First-principles data

TlK2PO4 (space group I-42m, no. 121); MS0; electron effective mass: 1.03 m_e
B3AlNAs2P (space group Amm2); r²SCAN; density: 4.162 g/cm³; mean distance to the nearest neighbour: 1.864 Å; lattice constant a: 3.283 Å; lattice constant b: 6.547 Å; lattice constant c: 9.439 Å; mean distance from P to its 3 nearest neighbours: 2.033 Å
(100)-oriented Zn3Cd2Se5 surface (space group I-4m2, no. 119), 8.2-Å-thick slab; LDA (remark: doubtful: it includes the strain energy of another functional's geometry); surface energy: 0.46 J/m2
(100)-oriented MoZrHf surface (space group I4mm, no. 107), 8.4-Å-thick slab; PBEsol; calculated band gap: 0.00 eV
(001)-oriented TiWO4 surface (space group P21, no. 4), 10.1-Å-thick slab; PBEsol; calculated band gap: 0.22 eV
(110)-oriented Cu6Ag surface (space group Immm, no. 71), 4.2-Å-thick slab; r2SCAN+SOC (remark: doubtful: it includes the strain energy of another functional's geometry); surface energy: 1.40 J/m2
TlAt (space group Fm-3m), (001) surface, 14.0 Å film; r²SCAN; ionization potential: 5.33 eV
ZnSnMg2O4 (space group Pmm2, no. 25), zinc-site gold (AuZn), 1/4 substitution; r2SCAN+D3(BJ); net spin moment of the cell: 1 μB; largest spin moment on one atom: 0.122 μB
BiBO3 (space group P21/c), (100) surface, 12.4 Å film; PBEsol; calculated smallest direct gap: 3.522 eV
cubic gallium antimonide, gallium-site lithium (LiGa), 1/16 substitution; r²SCAN; lattice constant a: 6.122 Å; mean distance from the doped site to its 4 nearest neighbours: 2.618 Å; change in volume per atom: -0.363 %
TiVGe (space group I4/mmm); PET-OMat-S (machine-learned potential); elastic constant C44: 69.97 GPa; Poisson's ratio (Hill average): 0.329
ZrPd2Si2 (space group I4/mmm), neutral Si vacancy, 25-atom cell; MS-PBEl; density of states within about 0.4 eV of the Fermi level: 0.527 states/eV per atom
BaH4O2Br2 (space group C2/c), (001) surface, 3.8 Å film; PBEsol; ionization potential: 6.10 eV
BaRhPdSb2, (100) film, about 9 Å thick (on the ordered crystal's own axes), with Ir for the outermost Rh; HSE06; density of states within about 0.2 eV of the Fermi level: 0.545 states/eV per atom
Y8CN3 (space group R-3m, no. 166), yttrium-site tantalum (TaY) (next to 3 N), 1/32 substitution; AM05; density of states within about 0.4 eV of the Fermi level: 0.792 states/eV per atom
RuNi5 (space group Amm2); HSE06; magnetic moment: 1.04 μB/atom